DFT results

Within DFT-HSE06, Cu3AgHg2Si2Se4Te4 (C2, monoclinic) (remark: doubtful: it includes the strain energy of another functional's geometry) is found to have an energy of mixing from Cu2HgSiSe2Te2 and Ag2HgSiSe2Te2 in the Aem2 structure of 12.17 meV/atom.